DFT results

We ran r2SCAN with spin–orbit coupling on Sc$_2$CeCs$_2$S$_6$ (space group C2/m) and found that its spin splitting of the valence band is 0.00 meV, its valence-band spin-splitting coefficient α is 0.00 eV Å, its magnitude of the conduction-band spin splitting is 0.00 meV and its spin-splitting coefficient α for conduction electrons is 0.00 eV Å.
When PuSrK$_2$O$_4$ (space group P2/m) is calculated with r2SCAN+U, the Bader partial charge averaged over K sites is 0.81 e, the Bader partial charge averaged over Sr sites is 1.55 e, the Bader partial charge averaged over Pu sites is 2.33 e and the Bader partial charge averaged over O sites is -1.37 e.